Calculated properties

* tetragonal C₂Hf₃N₂Ti (space group P4/mmm, #123), neutral N-on-C antisite (next to 6 Hf), 32-atom cell, from the pure elements: TM (remark: doubtful: it includes the strain energy of another functional's geometry) formation enthalpy -1.7 eV
* Sc6ZnSe5 (space group C2/m), neutral Sc vacancy (site 2 of 2), 36-atom cell, from the pure elements: DFT (r2SCAN) formation enthalpy 1.7 eV